Calculated properties

With DFT (r2SCAN), we obtain for Ta5Ru6Sb in Immm a mean Bader charge (Ta) of 1.20 e, a mean Bader charge (Ru) of -1.04 e and a mean Bader charge (Sb) of 0.22 e.
Calculations on ordered SrTe0.25S0.75 in R-3m with r2SCAN+rVV10 yield a mean Bader charge (Sr) of 1.51 e, a mean Bader charge (Te) of -1.44 e and a mean Bader charge (S) of -1.53 e.
With DFT (r2SCAN), we obtain for Co3Ni4Rh in C2/m a mean Bader charge (Co) of 0.17 e, a mean Bader charge (Ni) of -0.04 e and a mean Bader charge (Rh) of -0.34 e.
Calculations on Sn3SbAs2 in Fmm2 with r2SCAN+rVV10 yield a mean Bader charge (Sn) of 0.59 e, a mean Bader charge (Sb) of -0.33 e and a mean Bader charge (As) of -0.72 e.
Calculations on LaY2Mg3Pt3 in Amm2 with DFT (r2SCAN) yield a mean Bader charge (La) of 1.35 e, a mean Bader charge (Y) of 1.67 e, a mean Bader charge (Mg) of 1.42 e and a mean Bader charge (Pt) of -2.98 e.
With DFT (r2SCAN), we obtain for ScZnGe in Pnma a mean Bader charge (Sc) of 1.47 e, a mean Bader charge (Zn) of -0.15 e and a mean Bader charge (Ge) of -1.32 e.
Calculations on Pr3NdZr4O14 in R-3m with DFT (r2SCAN) yield a mean Bader charge (Pr) of 2.25 e, a mean Bader charge (Nd) of 2.24 e, a mean Bader charge (Zr) of 2.69 e and a mean Bader charge (O) of -1.41 e.
Calculations on MgPd9Al2 in P4/mmm with DFT (r2SCAN) yield a mean Bader charge (Mg) of 1.62 e, a mean Bader charge (Pd) of -0.57 e and a mean Bader charge (Al) of 1.77 e.
Calculations on dinickel trisulfide in R-3 with DFT (r2SCAN) yield a mean Bader charge (Ni) of 0.76 e and a mean Bader charge (S) of -0.51 e.
Calculations on La3NpO8 in Cmcm with DFT (r2SCAN) yield a mean Bader charge (La) of 2.19 e, a mean Bader charge (Np) of 2.89 e and a mean Bader charge (O) of -1.18 e.
Calculations on NaTi2Cl7 in P21/m with r2SCAN+U+rVV10 yield a mean Bader charge (Na) of 0.92 e, a mean Bader charge (Ti) of 1.91 e and a mean Bader charge (Cl) of -0.68 e.
With r2SCAN+rVV10, we obtain for Ca2BN in C2/m a mean Bader charge (Ca) of 1.26 e, a mean Bader charge (B) of 0.04 e and a mean Bader charge (N) of -2.23 e.
Calculations on La7ScAl8O24 in Pm-3m with DFT (r2SCAN) yield a mean Bader charge (La) of 2.15 e, a mean Bader charge (Sc) of 2.14 e, a mean Bader charge (Al) of 2.60 e and a mean Bader charge (O) of -1.58 e.
Calculations on Y8NSe3S3 in R-3m with DFT (r2SCAN) yield a mean Bader charge (Y) of 1.59 e, a mean Bader charge (N) of -2.14 e, a mean Bader charge (Se) of -1.65 e and a mean Bader charge (S) of -1.88 e.
With r2SCAN+rVV10, we obtain for C18H10F4N2O5Zn in P-1 a mean Bader charge (N) of -1.35 e, a mean Bader charge (H) of 0.21 e, a mean Bader charge (Zn) of 1.36 e, a mean Bader charge (C) of 0.46 e, a mean Bader charge (O) of -1.25 e and a mean Bader charge (F) of -0.68 e.
With DFT (r2SCAN), we obtain for Y4IrGe8 in Pmm2 a mean Bader charge (Y) of 1.67 e, a mean Bader charge (Ir) of -1.45 e and a mean Bader charge (Ge) of -0.66 e.